First-principles data

| compound | space group | functional | net magnetic moment [μB/atom] |
|---|---|---|---|
| monoclinic In<sub>2</sub>Ge<sub>3</sub>Se<sub>2</sub>Cl<sub>2</sub> | Cm | r2SCAN+rVV10 | 0.00 |
| hexagonal strontium disilicide | P6/mmm | DFT (PBE) | 0.00 |